Simulation summary

[DFT (r2SCAN)] Pd3SbO8 in R-3m, no. 166: d_NN(Pd–O) = 2.00 Å, d_NN(Sb–O) = 2.02 Å
[r2SCAN+rVV10] AsOF in Pna21: d_NN(As–F) = 1.77 Å, d_NN(As–O) = 1.78 Å
[r2SCAN+rVV10] BiCu3O2(SeO3)2Cl in Pmmn, no. 59: d_NN(Se–O) = 1.69 Å, d_NN(Cu–O) = 1.92 Å, d_NN(Bi–O) = 2.27 Å, d_NN(Cu–Cl) = 3.06 Å
[DFT (r2SCAN)] Ca2Cu5Si3 in Ibam, no. 72: d_NN(Cu–Si) = 2.34 Å, d_NN(Ca–Cu) = 2.95 Å
[r2SCAN+rVV10] C20H18S2 in Cmc21: d_NN(C–H) = 1.08 Å, NN C–C separation = 1.39 Å, d_NN(C–S) = 1.76 Å
[DFT (r2SCAN)] Gd2HgPb3 in Cmmm, no. 65: d_NN(Gd–Pb) = 3.24 Å, NN Pb–Pb separation = 3.24 Å, d_NN(Hg–Pb) = 3.26 Å
[DFT (r2SCAN)] CeHTe in P-6m2, no. 187: d_NN(Ce–H) = 2.41 Å, d_NN(Ce–Te) = 3.27 Å
[r2SCAN+U] MnCr2MoO8 in Cmmm: d_NN(Cr–O) = 1.91 Å, d_NN(Mn–O) = 1.92 Å, d_NN(Mo–O) = 1.92 Å
[DFT (r2SCAN)] CaYPdAu in Amm2, no. 38: d_NN(Pd–Au) = 2.88 Å, d_NN(Ca–Pd) = 2.97 Å, d_NN(Y–Pd) = 3.01 Å
[DFT (r2SCAN)] Pd4Pt5Sn4 in I4/m, no. 87: d_NN(Pd–Sn) = 2.67 Å, d_NN(Pt–Sn) = 2.75 Å
[DFT (r2SCAN)] YNi2GaSi in P4/nmm, no. 129: d_NN(Ni–Si) = 2.25 Å, d_NN(Ni–Ga) = 2.42 Å, d_NN(Y–Ni) = 3.01 Å
[r2SCAN+rVV10] Cs4PbGe3Cl12 in Im-3m: d_NN(Ge–Cl) = 2.56 Å, d_NN(Pb–Cl) = 2.78 Å, d_NN(Cs–Cl) = 3.77 Å